Computed values

crystal  symmetry  system  theory  volume [Å³/atom]
Ni8N  Fm-3m  no spin  GGA-PBEsol  10.0
KNi2Te2  No. 139  -  r²SCAN  23.9
SnSi7C8  R3m  +2% biaxial strain in the (0001) plane  r²SCAN  11.4
ordered Ga0.625Al0.375P  No. 160  -  PET-OMAD-S (machine-learned potential)  20.2
NaLuRhSb  No. 93  -  r²SCAN  20.9
LiSmPd2P2  No. 164  uniaxially strained by -2.4% along [1-100]  GGA-PBEsol  15.9
SrLaAgSe3  No. 12  ε_biax = +0.75% in the (010) plane  PET-OMAD-S (machine-learned potential)  27.5
C5H4N2O3Se2  No. 2  pressure: 6 GPa  HSE06+D3  9.7
Ag4CuNiSn2  No. 6  -  r²SCAN  17.1
ordered Zr0.5Ti0.5Pd  No. 123  ε_biax = -0.5% in the (001) plane  LAK  17.8
Ca3Ni7SiGe  R-3m  R-3m order with 0% unlike pairs  r2SCAN+rVV10  14.6
SrZrSO6  No. 149  -  GGA-PBEsol  13.0